First-principles data

We ran LDA on a two-dimensional structure of HgNO₃I in Pnma, #62 (1L nanosheet) and found that its mean electron effective mass is 1.42 electron masses.
We ran HISS on FrAgSnF6 in P312 and found that its mean electron effective mass is 0.58 electron masses.
We ran AM05 on MgTl₂SiTe₂Se₂ in C2, #5 and found that its mean electron effective mass is 0.29 electron masses.
We ran PBEsol on RaCaScSbO₆ in F4̄3m, #216 (remark: doubtful) and found that its mean electron effective mass is 0.38 electron masses.
When Cd2Zn3S2Se3 in R3m is calculated with PBEsol, the mean electron effective mass is 0.09 electron masses.
When K₃HSe₂O₈ in C2/m, #12 is calculated with vdW-DF-cx, the mean electron effective mass is 0.64 electron masses.
We ran r2SCAN on ZnGeP2 in C2 and found that its mean electron effective mass is 0.17 electron masses.
We ran BLYP+U on Ca₄MnHgO₆ in C2/m, #12 and found that its mean electron effective mass is 0.48 electron masses.
When BaRa₃Te₄ in Pm3̄m, #221 is calculated with r2SCAN, the mean electron effective mass is 0.40 electron masses.
We ran LDA on CsAuS₂ in P4/mbm, #127 and found that its mean electron effective mass is 0.56 electron masses.
We ran HSE06 on Sc₅CuSe₅S₃ in Cm, #8 (remark: doubtful: the result may have an error that comes from the set-up or the analysis) and found that its mean electron effective mass is 0.59 electron masses.
We ran PBEsol on InGaAl₄As₆ in Cm, #8 and found that its mean electron effective mass is 0.08 electron masses.